1. Fm-3m NaF(100) on P4/nmm BaHI(001): r2SCAN+rVV10 work of separation per unit area 0.156 J/m2, minimum interfacial distance 3.27 angstrom, interface dipole Δ -0.0325 eV
2. CdP₂(100) covered by NaCl(100): r2SCAN+rVV10 work of separation per unit area 0.268 J/m2, minimum interfacial distance 2.87 angstrom, interface dipole Δ -0.842 eV
3. AlN(101̄0) covered by Sr(101̄1): r2SCAN+rVV10 (remark: this method failed a lab check: work of separation) work of separation per unit area 1.53 J/m2
4. RbLaO₂(101̄4) covered by SnO₂(100): r2SCAN+rVV10 work of separation per unit area 0.489 J/m2, minimum interfacial distance 2.80 angstrom, interface dipole Δ 2.14 eV
5. SrSe(100) covered by Ho(0001): r2SCAN+rVV10 (remark: this method failed a lab check: work of separation) work of separation per unit area 0.869 J/m2
6. MgO(100) covered by MnPt(001): r2SCAN+rVV10 (remark: this method failed a lab check: work of separation) work of separation per unit area 1.26 J/m2
7. CaSc₂O₄(001) covered by SnO₂(100): r2SCAN+rVV10 work of separation per unit area 1.72 J/m2, minimum interfacial distance 2.03 angstrom, interface dipole Δ 1.28 eV
8. Fd-3m YNi2(111) on P63/mmc BN(0001): r2SCAN+rVV10 (remark: this method failed a lab check: work of separation) work of separation per unit area 0.949 J/m2
9. cubic TaN(100) covered by Ta₂C(0001): r2SCAN+rVV10 work of separation per unit area 3.85 J/m2, minimum interfacial distance 2.25 angstrom, work function difference (Ta₂C minus TaN) 1.97 eV
10. LuMg(100) covered by ZrN(100): r2SCAN+rVV10 work of separation per unit area 2.18 J/m2, minimum interfacial distance 2.31 angstrom, work function difference (ZrN minus LuMg) -1.09 eV
11. CuAlS₂(110) covered by TiO₂(101) [I4₁/amd]: r2SCAN+rVV10 work of separation per unit area 1.21 J/m2, minimum interfacial distance 1.77 angstrom, interface dipole Δ -0.400 eV
12. Fm-3m KBr(100) on Pa-3 MgTe2(100): r2SCAN+rVV10 work of separation per unit area 0.189 J/m2, minimum interfacial distance 3.63 angstrom, interface dipole Δ -0.471 eV
13. R-3 CaSnF6(01-12) on 6H SiC(0001)A, fit 2: r2SCAN+rVV10 work of separation per unit area 1.47 J/m2, minimum interfacial distance 1.64 angstrom, interface dipole Δ 1.15 eV
14. Ta(110) coating on NaTaO₃(001): r2SCAN+rVV10 (remark: this method failed a lab check: a work of adhesion's change between two substrates) interface separation energy 2.08 J/m2, W_ad (capped at 2γ_metal) 2.08 J/m2, contact angle 106 deg
15. Pm-3m KMgF3(100) on Fm-3m BaS(100): r2SCAN+rVV10 work of separation per unit area 0.478 J/m2, minimum interfacial distance 2.57 angstrom, interface dipole Δ 0.0290 eV
16. Cr(110) coating on Ta₂O₅(100): r2SCAN+rVV10 (remark: this method failed a lab check: a work of adhesion's change between two substrates) interface separation energy 1.95 J/m2, W_ad (capped at 2γ_metal) 1.95 J/m2, contact angle 112 deg
17. CaWO₄(112) covered by Ti(0001), lattice match 3: r2SCAN+rVV10 (remark: this method failed a lab check: work of separation) work of separation per unit area 3.07 J/m2
18. WSe₂(0001) covered by ThIr₅(0001): r2SCAN+rVV10 (remark: this method failed a lab check: work of separation) work of separation per unit area 1.23 J/m2
19. PtSn(101̄1) covered by Ta(100), lattice match 4: r2SCAN+rVV10 work of separation per unit area 4.27 J/m2, minimum interfacial distance 2.61 angstrom, work function difference (Ta minus PtSn) -0.911 eV
20. Fm-3m Li2O(111) on P-3m1 BaMg2Bi2(0001): r2SCAN+rVV10 work of separation per unit area 0.614 J/m2, minimum interfacial distance 2.03 angstrom, interface dipole Δ -1.83 eV
21. MgO(100) covered by Cu₃Sn(001): r2SCAN+rVV10 (remark: this method failed a lab check: work of separation) work of separation per unit area 0.497 J/m2
22. t-HfO₂(001) covered by CaSnF₆(112̄0): r2SCAN+rVV10 work of separation per unit area 1.26 J/m2, minimum interfacial distance 1.95 angstrom, interface dipole Δ 0.192 eV
23. BaSnO₃(110) covered by ScNiSb(110), lattice match 4: r2SCAN+rVV10 work of separation per unit area 2.67 J/m2, minimum interfacial distance 1.95 angstrom, interface dipole Δ 0.0621 eV
24. CaO(100) covered by tetragonal YSi₂(103), lattice match 2: r2SCAN+rVV10 (remark: this method failed a lab check: work of separation) work of separation per unit area 0.804 J/m2